First-principles data

Task: estimate the AM05 result for Cr2P [Pnma].
Answer: calculated band gap 0.00 eV

Task: estimate the PBEsol+DMFT result for VNa₃Se₄ [Immm, #71].
Answer: calculated band gap 0.44 eV

Q: What does DFT (PBEsol) give for Mg3BN3 [P4/mmm] (+1.5% uniaxial strain along [001], other dimensions held)?
A: The calculated band gap is 0.27 eV.

Q: What does r2SCAN meta-GGA give for AlCoMn₂ [F-43m, #216] (-1.5% equibiaxial strain in (110))?
A: The calculated band gap is 0.00 eV.

Task: estimate the DFT (PBEsol) result for TlHg₂LiS₄ [I-42m, #121].
Answer: calculated band gap 0.44 eV

Task: estimate the DFT (PBEsol) result for Hg₄Mg₃STe₆ [R3m, #160] (remark: doubtful: the gap is so narrow that the bands may be crossed or inverted).
Answer: calculated band gap 0.11 eV

Q: What does r²SCANh give for Ga₃Al₃S₆TeSe₂ [Cm, #8] (+1% equibiaxial strain in (001))?
A: The calculated band gap is 1.63 eV.

Task: estimate the r2SCAN meta-GGA result for PtPd2Al [Fmmm] (+2% uniaxial strain along [100]).
Answer: calculated band gap 0.00 eV

Q: What does HSE06 hybrid DFT give for BaB₂GeO₆ [R-3, #148]?
A: The calculated band gap is 6.17 eV.

Task: estimate the HSE06 hybrid DFT result for PtHf₄Se₅Te₅ [P3m1, #156].
Answer: calculated band gap 0.00 eV

Q: What does optB88-vdW give for Y₂SrS₃ [P-3m1, #164] (P3m1 ordered phase, 33% dissimilar pairs)?
A: The calculated band gap is 0.00 eV.

Task: estimate the HSE06 hybrid DFT result for Zr2InN [P63/mmc] (-1% uniaxial strain along [0001]).
Answer: calculated band gap 0.00 eV

Task: estimate the HSE06+D3(BJ) result for C₆H₈N₂O₂ [P2₁/c, #14] (+2.4% equibiaxial strain in (001)).
Answer: calculated band gap 3.27 eV

Q: What does AM05 give for Ta₅Sb [Cmmm, #65]?
A: The calculated band gap is 0.00 eV.

Task: estimate the optB88-vdW result for Cu₆Ba₃SiGe₂ [C2/m, #12].
Answer: calculated band gap 0.00 eV

Q: What does DFT (PBEsol) give for Sn₈Si₇C [R3m, #160] (external pressure of 1 GPa)?
A: The calculated band gap is 0.00 eV.

In experiments on Mg2Cu (Fddd), the band gap is 0 eV (metallic, no gap).
Q: What does r2SCAN meta-GGA give for Mg2Cu [P-3m1]?
A: The calculated band gap is 0.00 eV.

Task: estimate the DFT (PBEsol) result for Ru₃V₅ [P4/mmm, #123].
Answer: calculated band gap 0.00 eV

Q: What does HSE12s give for Rh3Ni5 [I-4m2] (remark: doubtful: the cell isn't fully relaxed)?
A: The calculated band gap is 0.00 eV.

Task: estimate the r2SCAN meta-GGA result for HfZrTi2O8 [Cm] (-2.4% biaxial strain in the (001) plane, other dimensions held).
Answer: calculated band gap 3.25 eV

Q: What does PBE0+SOC give for Ti₂CaBaO₆ [Pmm2, #25] (+1.2% equibiaxial strain in (100))?
A: The calculated band gap is 4.66 eV.

Q: What does DFT (PBEsol) give for ZnCaO₂ [Pmmn, #59] (-1.2% equibiaxial strain in (001))?
A: The calculated band gap is 2.47 eV.

Task: estimate the GLLB-SC result for Pt₂SnSe₆ [C2/m, #12].
Answer: calculated band gap 0.77 eV

Q: What does GW (G0W0@r²SCAN) give for Ga₂SeS [P2/m, #10]?
A: The calculated band gap is 2.31 eV.